Formula  Space group  System  Method  Energy relative to the Cm ordering with 42% unlike pairs [meV atom⁻¹]
ordered Si$_{0.75}$Ge$_{0.25}$C  Cm, #8  Cm ordering, 38% unlike pairs  GFN1-xTB (tight binding)  -0.049
ordered PbS$_{0.625}$Se$_{0.375}$  C2/m, #12  C2/m ordering, 46% unlike pairs  PBEsol  -0.981
Ga5NPAs3  P1  P1 order with 45% unlike pairs  GFN1-xTB (tight binding)  0.280
ordered Mg$_{0.25}$Zn$_{0.75}$Se  Cm, #8  Cm ordering, 46% unlike pairs  PET-OMAD-S (machine-learned potential)  -1.491